Q: What does DFT (r2SCAN) give for zinc blende Si₀.₅Ge₀.₅(1 1 0) surface (F4̄3m) (9.9-Å-thick slab passivated with hydrogen)?
A: The surface energy referenced to the bulk and molecular H₂ is 0.251 J/m².